Calculated properties

crystal & space group & method & average volume per atom [A^3/atom] \\
\hline
monoclinic Y2Lu2As2SbBi & P2/m & DFT (PBEsol) & 26 \\